compound, space group, case, method, remark, lowest zone-center optical phonon frequency (negative if imaginary) [cm⁻¹]
WPt, P4/mmm, -4.5% uniaxial strain along [110], optB88-vdW, -, 81.32
cubic SrTiO3, Pm-3m, -, PBE, doubtful, -119.2